Simulation summary

r2SCAN meta-GGA gives tetragonal CsBe4As3 [P4/mmm] a direction-averaged hole mass m_h (harmonic mean) of 0.281 m₀, a G_VRH of 37.21 GPa, a Young's modulus (Voigt–Reuss–Hill average) of 89.32 GPa, an elastic constant C11 of 135.8 GPa and an elastic constant C12 of 7.41 GPa.
BEEF-vdW predicts that tetragonal Be2GeSiAs4 [I-4] has a direction-averaged hole mass m_h (harmonic mean) of 0.204 m₀.